Computed values

revTPSS run on Na3Ba3AsSb2 (P-62m), (10-10) surface, 21.6 Å film finished: ionization potential = 2.75 eV
DD-RSH-CAM run on PbC2N2S2 (C2/c, no. 15), neutral v_{N} defect, 28-atom cell finished: calculated widest gap near the Fermi level = 2.075 eV, calculated gap between filled and empty levels = 2.075 eV, net spin moment of the cell = 1 μB, largest spin moment on one atom = 0.177 μB
GAM run on Sr2ZnPAs (Cmc21, no. 36), (100) facet, 6.3 Å film finished: electron affinity = 3.33 eV
r²SCAN+rVV10 run on YNiAl3 (Pnma, no. 62) finished: calculated band gap = 0.00 eV
DFT-LDA run on thortveitite (scandium disilicate), neutral v_{Sc} defect, 33-atom cell, from the pure elements (remark: doubtful: it includes the strain energy of another functional's geometry) finished: formation energy = 15.00 eV
r2SCAN meta-GGA run on SrAu2ZnGa (I-4m2, no. 119), Cd_{Ga} defect, 1 in 5 finished: substitution energy = 0.28 eV
r²SCAN+D4 run on Al4PAs3 (P3m1, no. 156) finished: calculated widest gap near the Fermi level = 2.041 eV, calculated gap between filled and empty levels = 2.041 eV
r²SCAN-L run on Ga3Bi (P63/mmc, no. 194), (0001) facet, 11.5 Å film finished: work function = 4.08 eV